Simulation summary

- Ba2BiSb2 (Immm, no. 71): r²SCAN+rVV10 principal EFG component Vzz at the Ba site 3.33 ×10²¹ V/m², EFG asymmetry (Ba) 0.26, size of the Ba NMR quadrupolar coupling CQ 19.0 MHz, highest pure quadrupole resonance frequency of barium 9.61 MHz, principal EFG component Vzz at the Bi site -127 ×10²¹ V/m², EFG asymmetry (Bi) 0.30
- KCu3P3O8F6 (C2/c, no. 15): r²SCAN+U principal EFG component Vzz at the K site -2.98 ×10²¹ V/m², EFG asymmetry (K) 0.09, size of the K NMR quadrupolar coupling CQ 4.35 MHz, highest pure quadrupole resonance frequency of potassium 2.18 MHz
- CaScIO6 (P-31c, no. 163): r2SCAN meta-GGA principal EFG component Vzz at the O site 13.6 ×10²¹ V/m², EFG asymmetry (O) 0.16, size of the O NMR quadrupolar coupling CQ 8.44 MHz, highest pure quadrupole resonance frequency of oxygen 2.52 MHz
- Ba2CrO4 (P21/m, no. 11): r²SCAN+U principal EFG component Vzz at the Cr site -3.21 ×10²¹ V/m², EFG asymmetry (Cr) 0.21, size of the Cr NMR quadrupolar coupling CQ 11.6 MHz, highest pure quadrupole resonance frequency of chromium 5.87 MHz
- Sr3InBi3 (Pnma, no. 62): r²SCAN+rVV10 principal EFG component Vzz at the In site 1.74 ×10²¹ V/m², EFG asymmetry (In) 0.44, size of the In NMR quadrupolar coupling CQ 32.5 MHz, highest pure quadrupole resonance frequency of indium 5.34 MHz
- Ca2PdScO6 (P21/c, no. 14): r2SCAN meta-GGA principal EFG component Vzz at the Ca site -2.24 ×10²¹ V/m², EFG asymmetry (Ca) 0.11, size of the Ca NMR quadrupolar coupling CQ 2.21 MHz, highest pure quadrupole resonance frequency of calcium 0.472 MHz, principal EFG component Vzz at the Sc site -0.73 ×10²¹ V/m², EFG asymmetry (Sc) 0.68
- RbNaAgBi (P21/m, no. 11): r²SCAN+rVV10 principal EFG component Vzz at the Rb site -3.06 ×10²¹ V/m², EFG asymmetry (Rb) 0.25, size of the Rb NMR quadrupolar coupling CQ 9.87 MHz, highest pure quadrupole resonance frequency of rubidium 4.98 MHz, principal EFG component Vzz at the Na site 0.55 ×10²¹ V/m², EFG asymmetry (Na) 0.07
- SrIrAl4 (Pmma, no. 51): r2SCAN meta-GGA principal EFG component Vzz at the Sr site -4.73 ×10²¹ V/m², EFG asymmetry (Sr) 0.96, size of the Sr NMR quadrupolar coupling CQ 34.9 MHz, highest pure quadrupole resonance frequency of strontium 5.35 MHz
- BaCu4Ga4 (I4/m, no. 87): r2SCAN meta-GGA principal EFG component Vzz at the Ba site 11.1 ×10²¹ V/m², EFG asymmetry (Ba) 0.00, size of the Ba NMR quadrupolar coupling CQ 63.6 MHz, highest pure quadrupole resonance frequency of barium 31.8 MHz, principal EFG component Vzz at the Cu site 4.10 ×10²¹ V/m², EFG asymmetry (Cu) 0.05
- MnNb3(PO4)6 (P1, no. 1): r²SCAN+U principal EFG component Vzz at the Mn site 11.5 ×10²¹ V/m², EFG asymmetry (Mn) 0.01, size of the Mn NMR quadrupolar coupling CQ 91.9 MHz, highest pure quadrupole resonance frequency of manganese 27.6 MHz
- AcIF2 (P-3m1, no. 164): r²SCAN+rVV10 principal EFG component Vzz at the Ac site 12.8 ×10²¹ V/m², EFG asymmetry (Ac) 0.00, principal EFG component Vzz at the I site 2.70 ×10²¹ V/m², EFG asymmetry (I) 0.00, size of the I NMR quadrupolar coupling CQ 44.9 MHz, highest pure quadrupole resonance frequency of iodine 13.5 MHz
- SrCoGa (P4/nmm, no. 129): r²SCAN+rVV10 principal EFG component Vzz at the Sr site -0.33 ×10²¹ V/m², EFG asymmetry (Sr) 0.00, size of the Sr NMR quadrupolar coupling CQ 2.40 MHz, highest pure quadrupole resonance frequency of strontium 0.400 MHz, principal EFG component Vzz at the Co site 3.37 ×10²¹ V/m², EFG asymmetry (Co) 0.00
- AgIn(SeO3)2 (Pnma, no. 62): r2SCAN meta-GGA principal EFG component Vzz at the Ag site 3.13 ×10²¹ V/m², EFG asymmetry (Ag) 0.32, principal EFG component Vzz at the In site -3.09 ×10²¹ V/m², EFG asymmetry (In) 0.38, size of the In NMR quadrupolar coupling CQ 57.7 MHz, highest pure quadrupole resonance frequency of indium 9.51 MHz
- Sr2RhPdGa4 (Amm2, no. 38): r2SCAN meta-GGA principal EFG component Vzz at the Rh site 7.11 ×10²¹ V/m², EFG asymmetry (Rh) 0.16, principal EFG component Vzz at the Pd site 7.94 ×10²¹ V/m², EFG asymmetry (Pd) 0.26, size of the Pd NMR quadrupolar coupling CQ 127 MHz, highest pure quadrupole resonance frequency of palladium 37.5 MHz
- Ti8Ta2Nb (C2/m, no. 12): r2SCAN meta-GGA principal EFG component Vzz at the Ta site 7.59 ×10²¹ V/m², EFG asymmetry (Ta) 0.39, size of the Ta NMR quadrupolar coupling CQ 582 MHz, highest pure quadrupole resonance frequency of tantalum 123 MHz, principal EFG component Vzz at the Nb site -6.96 ×10²¹ V/m², EFG asymmetry (Nb) 0.93
- Ni2GaGe2 (Pmmn, no. 59): r2SCAN meta-GGA principal EFG component Vzz at the Ga site 4.70 ×10²¹ V/m², EFG asymmetry (Ga) 0.52, size of the Ga NMR quadrupolar coupling CQ 19.4 MHz, highest pure quadrupole resonance frequency of gallium 10.1 MHz